Calculations on a Zn atom (bonded to 4 O at 1.88 to 2.17 Å) in amorphous InGaZnO4 (cooled at 270 K/ps) (defect-free, quenched sample 1) with r2SCAN with semicore states (remark: such values missed their lab check; a learned potential made the glass; the sign means little, as η is near 1) yield a quadrupole coupling C_Q of ⁶⁷Zn of 40.6 MHz.
With r2SCAN ΔSCF on r2SCAN+rVV10 geometries, we obtain for a Cl atom (bonded to Mo, and to Ti of the surface; Cl-Mo 2.61 Å, Cl-surface Ti 2.39 Å) of intact adsorbed MoOCl4 on TiN(111) with a complete O monolayer at the would-be N positions and 1/3 ML of H bound to O (1.08 nm⁻² coverage) (remark: not checked against measurements; an idealized termination; a bond of the surface opens) a core-level Cl 2p3/2 binding-energy shift (relative to Cl bonded to Mo in gaseous MoOCl4, after adding the adsorbate-free surface's work function) of -3.79 eV, an initial-state part of the Cl 2p3/2 shift (relative to Cl bonded to Mo in gaseous MoOCl4, after adding the adsorbate-free surface's work function) of -2.38 eV and a final-state (screening) part of the Cl 2p3/2 shift (relative to Cl bonded to Mo in gaseous MoOCl4, after adding the adsorbate-free surface's work function) of -1.41 eV.
With transition-state theory on HSE06-D3(BJ)//r2SCAN+rVV10, we obtain for tricarbonyl(trimethylenemethane)ruthenium adsorbed on a full inhibitor layer of butylphosphonic acid (bound by BuPO3H2 + OH* → PC4H10O3* + H2O; 1.4 per nm²) on a-WO3 with 4.1 OH/nm² (W native oxide model) (surface cell area 1.46 nm², p = 10 Pa) (remark: not checked against measurements; one patch of a glass that a learned potential made; with estimated vibrations) a log10 of the equilibrium fractional coverage by the intact molecule, ignoring reactions (250 °C) of -6.5.
With ωB97M-V//ωB97X-D3(BJ), we obtain for the gas-phase ion-pair formation e⁻ + CoH(chd) → Co(chd)⁺ + H⁻ + e⁻ (chd: 1,3-cyclohexadiene) (remark: not checked against measurements) a thermochemical threshold energy at 0 K of 8.02 eV.
With r2SCAN+rVV10, we obtain for WCl6 adsorbed on Cl-terminated Si(100)-(2×1) with one Cl per dimer atom (adsorbed without dissociation, 0.85/nm²) a shortest nonbonded distance from adsorbate Cl to surface Cl of 3.50 Å and a largest change in W-Cl bond length on adsorption of 0.002 Å.
With r2SCAN+rVV10//rev-vdW-DF2, we obtain for CH2CHCH2O* → CH2CHCH2* + O* on Cu(111) (remark: the same calculation in rev-vdW-DF2 missed its lab check) an activation barrier from the adsorbed reactant of 0.86 eV.
With ωB97M-V//r2SCAN+rVV10, we obtain for HNMe2 adsorbed on hydroxylated anatase TiO2(001), with 4.7 terminal OH per nm² (adsorbed without dissociation, 0.78/nm²) (remark: not checked against measurements; the real surface's reconstruction is left out; at best metastable, as a reacted form is lower in r2SCAN+rVV10) an adsorption energy (negative if bound) of -1.19 eV.
Calculations on t-phase HfO2 (space group P42/nmc) (εxx = εyy = -1% referred to the polar phase's (011) plane, this phase's own lowest-energy orientation) with r2SCAN+rVV10 (remark: this method missed its lab check; the tetragonal cell is distorted, and is tetragonal only on average) yield a mean static permittivity (at fixed strain) of 24.8, a static permittivity normal to the film (at fixed strain, with its fourfold axis in the film's plane) of 25.7, a lowest principal static permittivity (at fixed strain) of 17.9, a middle principal static permittivity (at fixed strain) of 25.7 and a highest principal static permittivity (at fixed strain) of 30.7.
With HSE, we obtain for Al on S's site in free-standing monolayer 1T-SnS2 (remark: the same atoms are lower as another defect; such sites, shapes and spins missed their lab check) a Bader charge of the Al atom (charge -1) of 0.85 e, a net spin moment (charge -2) of 1 μB, a distance from the Al atom to its nearest neighbour, Sn (charge -2) of 2.71 Å and a Bader charge of the Al atom (charge -2) of 1.01 e.
With r2SCAN with HSE06 band edges, we obtain for indium on the silicon site in ordered Ge0.25Si0.75 in P-4m2, #115 (at the 2g position of the ordered alloy, a site surrounded by 2 Si and 2 Ge atoms at 2.38 Å on average) (remark: this method missed its lab check) a highest stable charge of 0.00 e and a lowest stable charge of -1 e.
With RPBE//r2SCAN+rVV10, we obtain for the reaction Sc (adatom) + In (top layer) → Sc (top layer) + In (adatom) (an adatom's exchange into the top layer) on clean InN(10-10) (1.61 nm² cell) (remark: not checked against measurements) an activation barrier of 0.26 eV and a reverse barrier of 1.98 eV.
Calculations on the aqueous cleavage of the Zr-O bond of ZrF3-OZr(OH)3 (a cluster model of ZrO2) by acid hydrolysis with H3O⁺ (3 further explicit waters, etchant at 1 mol/L, hydrolysis) with PBE0-D3(BJ)/SMD//B3LYP-D4 (remark: this method missed its lab check; the metal has fewer neighbors than in many solids, so may react far more easily than its film; the metal may hold too few waters; ωB97M-V's barriers on metals are below measured ones; forms with a further bridge, which can be much lower, were left out) yield a Gibbs energy barrier at 25 °C (largest rise from the reactants or any minimum reached first) of 47.1 kJ/mol and a log10 of the Eyring rate per bond in s⁻¹ (25 °C, 1 mol/L of etchant) of 4.5.
Calculations on W on Si's site in 3C-SiC in F-43m (in its lowest form at each charge) with HSE (remark: not checked against measurements) yield a transition level above the valence band top at a hydrostatic volume change of -1.5% (+2/+1) of 1.119 eV, a transition level above the valence band top at a hydrostatic volume change of +1.5% (+2/+1) of 1.078 eV, a transition level above the valence band top at -2% biaxial strain in the (001) plane in the most favourable orientation (+2/+1) of 0.970 eV, a transition level above the valence band top at +2% biaxial strain in the (001) plane in the most favourable orientation (+2/+1) of 0.844 eV, a transition level above the valence band top at -1% strain under uniaxial stress along [110] in the most favourable orientation (+2/+1) of 1.017 eV and a transition level above the valence band top at +1% strain under uniaxial stress along [110] in the most favourable orientation (+2/+1) of 1.033 eV.
Calculations on yttrium nickel borocarbide in I4/mmm, #139 (at the r2SCAN equilibrium geometry) with LAK + Boltzmann transport with a constant relaxation time (remark: the same calculation in r2SCAN missed its lab check on Hall coefficients for a constant mean free path) yield an ordinary weak-field Hall coefficient at 295 K (negative if electron-like) (field along a) of -1.54 ×10⁻¹⁰ m³/C, an ordinary weak-field Hall coefficient at 295 K (negative if electron-like) (field along c) of -1.51 ×10⁻¹⁰ m³/C and an ordinary weak-field Hall coefficient at 295 K (negative if electron-like) (averaged over directions) of -1.53 ×10⁻¹⁰ m³/C.
Calculations on the gas-phase reaction tmeda → CH3N(CH3)CH2CH2 + N(CH3)2 (tmeda: tetramethylethylenediamine) with a collision-limit estimate on PBE0-D3(BJ) with Lindemann falloff (remark: not checked against measurements) yield a log10 of an upper bound on the rate constant in s⁻¹ (300 °C, in 100 Pa of N2) of -6.4.
Calculations on the dissociative attachment process e + YI2 → I + YI⁻ in the gas phase with B2GP-PLYP-D3(BJ)//ωB97X-D3(BJ) (remark: not checked against measurements; includes a large, rough spin-orbit shift; spin-contaminated) yield a thermochemical threshold energy at 0 K of 3.00 eV.
With HSE06 (relaxed in HSE06), we obtain for the O-site N dopant in amorphous InGaZnO (In/Ga/Zn = 2/1/1) (on the site of a host O formerly bound to In (2.10 Å), In (2.17 Å), In (2.19 Å) and In (2.38 Å)) (remark: a learned potential made the glass; not checked against measurements, and a related check on crystals missed; one site in one model; includes a lasting rearrangement of the glass) an effective correlation energy U of -0.13 eV.
With HSE06 on r2SCAN+rVV10 geometries, we obtain for monoclinic (P21/c) Hf0.5Zr0.5O2 with Gd on 6.25% of cation sites and F on 3.12% of anion sites (zero stress, one Hf15Zr15Gd2O62F2 special quasirandom structure (SQS)) (remark: not checked against measurements; 4f levels left out) a highest filled level relative to the polar Pca21 phase's (aligned at the anions) of 0.00 eV and a lowest empty level relative to the polar Pca21 phase's (aligned at the anions) of -0.24 eV.
With B2GP-PLYP-D3(BJ)//ωB97X-D3(BJ), we obtain for gaseous GaCl2(NHtBu) (name: (tert-butylamido)dichlorogallium) (remark: not checked against measurements) an adiabatic electron affinity of 1.11 eV and an anion vertical detachment energy of 2.59 eV.
Calculations on a surface Si atom (bonded to 4 O, and to N of the adsorbate; 1.5 Å below the adsorbate-free surface's top heavy atom) beside intact adsorbed N2H4 on dried amorphous SiO2, with strained, exposed Si and 1.4 free OH per nm² (coverage 0.69 per nm²) with r2SCAN on r2SCAN+rVV10 geometries (remark: one small patch, and a learned potential made the glass; the surface is metastable, as it has a lower form) yield a Bader charge of Si (ground state) of 3.20 e and a Bader charge of Si (with the core hole, counting its charge) of 3.27 e.
With HSE, we obtain for TiIrGe in Pnma (r2SCAN structure, axes b < a < c) a product ρλ of resistivity and mean free path (constant mean free path, along a) of 24.5 ×10⁻¹⁶ Ω m², a product ρλ of resistivity and mean free path (constant mean free path, along b) of 18.0 ×10⁻¹⁶ Ω m², a product ρλ of resistivity and mean free path (constant mean free path, along c) of 12.5 ×10⁻¹⁶ Ω m² and a product ρλ of resistivity and mean free path (constant mean free path, from the conductivity's mean over directions) of 17.0 ×10⁻¹⁶ Ω m².
With r²SCAN, we obtain for 3C-SiC (F-43m) with Sn on 1.56% of the Si sites (7.6×10²⁰ cm⁻³) (periodic array of neutral dopants, at the undoped r2SCAN lattice, no spin-orbit coupling) (remark: not checked against measurements) a calculated band gap of the undoped host of 1.720 eV and a calculated gap between the doped cell's filled and empty bands (at the sampled k-points) of 1.716 eV.
Calculations on the reaction MoO2(acac)2 → C10H13MoO6* + H* (by C-H scission; MoO2(acac)2 = bis(acetylacetonato)dioxomolybdenum) at a full inhibitor layer of acetic acid (bound by AcOH → C2H3O* + O* + ½ H2; 3.9 per nm²), less one molecule per cell, on clean Mo(110) surface (surface cell area 1.54 nm², p = 10 Pa) with transition-state theory on r2SCAN+rVV10 (remark: not checked against measurements; no path to this product was searched; with estimated vibrations) yield a log10 of the reverse rate constant in s⁻¹ (250 °C) of 5.8.
Calculations on adsorbed CH2 on Al-terminated θ-CuAl2(001) with rev-vdW-DF2 yield a shortest bond from adsorbate C to surface Al of 1.99 Å and a C-H bond length within the adsorbate of 1.10 Å.
With HSE06 on r2SCAN geometries, we obtain for an In atom (bonded to 5 O; to 6 O without the defect; 3.89 Å from the defect) at an O vacancy (charge +2; the missing O was bonded to 2 In and 1 Ga; nearest metals Ga at 1.9 Å, In at 2.2 Å, In at 2.2 Å, In at 3.4 Å and In at 3.8 Å) in amorphous In-Ga-Zn oxide (In:Ga:Zn = 3:1:1) (remark: such values missed their lab check, which had only other elements; a learned potential made the glass; includes a lasting rearrangement of the glass) a quadrupole coupling C_Q of ¹¹⁵In of -337 MHz.
With HISS, we obtain for silver on the gallium site in monoclinic gallium oxide (Ga site with 6 O ligands, mean bond length 2.00 Å, net spin moment 0 μB when the charge is +2 and 1 μB when it is +1) (remark: a lower electronic state was found; the host also self-traps holes; such values missed their lab check) a vertical photoionization energy (hole release from charge +2) of 1.77 eV.
Calculations on Mn_W with an adjacent Se vacancy in freestanding single-layer 2H-WSe2 with HSE (remark: such sites, shapes and spins missed their lab check) yield a distance from the Mn atom to its nearest neighbour, Se (charge +1) of 2.42 Å, a Bader charge of the Mn atom (charge +1) of 0.97 e, a distance from the Mn atom to its nearest neighbour, Se (charge 0) of 2.44 Å, a Bader charge of the Mn atom (charge 0) of 0.94 e, a distance from the Mn atom to its nearest neighbour, Se (charge -1) of 2.44 Å and a Bader charge of the Mn atom (charge -1) of 0.97 e.
Calculations on aqueous [Al(C6H4O2)2(H2O)2]⁻ (octahedral, singlet, ligand bound by 4 phenolic O; ligand, in any protonation state: catecholate) with ωB97M-V/SMD//B3LYP-D4 with no outer waters yield a Wiberg bond order from Al to the ligand's phenolic O of 0.45 and a Wiberg bond order from Al to water of 0.29.
Calculations on a vacancy on the zinc sublattice complexed with the hydrogen interstitial in wurtzite zinc oxide in P63mc, #186 (q = -1) with r²SCAN (remark: such values missed their lab check) yield an initial-state O 1s binding-energy shift from the perfect crystal (one atom 1.5 Å from the defect's centre) of 0.70 eV, an initial-state O 1s binding-energy shift from the perfect crystal (mean over 3 atoms 2.3 Å from the defect's centre) of -1.41 eV and an initial-state O 1s binding-energy shift from the perfect crystal (one atom 3.2 Å from the defect's centre) of -0.38 eV.
With HSE06-D3(BJ)//r2SCAN+rVV10, we obtain for the reaction Al* + F* + SiCl4(g) → AlCl* + SiFCl3(g) at a top Al atom (originally bonded to 4 F and 2 O) on amorphous form of AlOF (after surface restructuring, in a cell of 1.39 nm²) (remark: not checked against measurements; one site of one small amorphous model) a reaction energy of the ligand's uptake of -0.32 eV.
Calculations on the band of the twist of CH2 bonded to C and S (mixed with the rock of CH3 bonded to C; the higher in wavenumber of 2 such; one mode per cell) at the reacting site after the step EtSH → SEt* + H* (EtSH dissociates at a bond to H) on clean Co(0001) surface (A_cell = 0.8 nm²) with r2SCAN+rVV10 (remark: the product may have lower forms) yield a share of the named motion in the band of 42 %.
Calculations on aqueous [CrCl3(H2O)3] (octahedral, quartet) with ωB97M-V/SMD//B3LYP-D4 with no outer waters yield a lowest Wiberg bond order from Cr to Cl of 0.52, a highest Wiberg bond order from Cr to Cl of 0.61, a lowest Wiberg bond order from Cr to water of 0.26 and a highest Wiberg bond order from Cr to water of 0.32.